Calculated properties

BeTe (space group F-43m), +6.75% shear strain between [110] and [001]; PET-OMAD-S (machine-learned potential); energy difference ΔE with respect to the unstrained lattice 15.31 meV/atom; τ 3.327 GPa
white tin (Sn), -3.6% axial strain in the [100] direction; PET-OMat-S (machine-learned potential); energy difference ΔE with respect to the unstrained lattice 1.908 meV/atom; stress along the uniaxial loading direction (positive for tension) -0.796 GPa
AuAsO2 (space group P21/m), -1.6% biaxial strain in the (001) plane; SevenNet-l3i5 (machine-learned potential) (remark: doubtful: it relaxed to a cell whose proportions differ from the given one's by over 8%); energy difference ΔE with respect to the unstrained lattice 1.523 meV/atom; average in-plane stress (tensile positive) -0.891 GPa
SrCaSc4O8 (space group F-43m), +2.25% biaxial strain in the (110) plane, other dimensions held; PET-OMat-S (machine-learned potential); energy difference ΔE with respect to the unstrained lattice 12.31 meV/atom; average in-plane stress (tensile positive) 6.025 GPa
AlBP2 (space group P3m1, No. 156), +1% axial strain in the [11-20] direction; PBEsol; energy difference ΔE with respect to the unstrained lattice 0.876 meV/atom; stress along the uniaxial loading direction (positive for tension) 1.787 GPa
NiAs-type CuSn (space group P63/mmc, No. 194), biaxially strained by -2.4% in the (10-10) plane; HSE03 (remark: doubtful); energy difference ΔE with respect to the unstrained lattice 9.315 meV/atom
zinc-blende MgSe (space group F-43m), +1.5% biaxial strain in the (001) plane; PBEsol; energy difference ΔE with respect to the unstrained lattice 1.405 meV/atom; average in-plane stress (tensile positive) 0.561 GPa
AlGa2P2Sb (space group Cm, No. 8), biaxially strained by -1% in the (100) plane; LDA; energy difference ΔE with respect to the unstrained lattice 2.241 meV/atom; average in-plane stress (tensile positive) -1.646 GPa
TeSe2 (space group C2), -1.6% uniaxial strain along [010]; optPBE-vdW (remark: doubtful: it relaxed to a cell whose proportions differ from the given one's by over 8%); energy difference ΔE with respect to the unstrained lattice 0.496 meV/atom; stress along the uniaxial loading direction (positive for tension) -0.307 GPa
Ru2CuPtO8 (space group Immm), -1% biaxial strain in the (100) plane; PET-OMat-S (machine-learned potential); energy difference ΔE with respect to the unstrained lattice 2.149 meV/atom; average in-plane stress (tensile positive) -3.265 GPa
Mg2AgInSe4 (space group I-42m), +1.5% biaxial strain in the (100) plane; PBEsol; energy difference ΔE with respect to the unstrained lattice 1.422 meV/atom; average in-plane stress (tensile positive) 0.565 GPa
AuPt5 (space group P4/mmm, No. 123), biaxially strained by -1.2% in the (001) plane; optB88-vdW (remark: doubtful); energy difference ΔE with respect to the unstrained lattice 2.529 meV/atom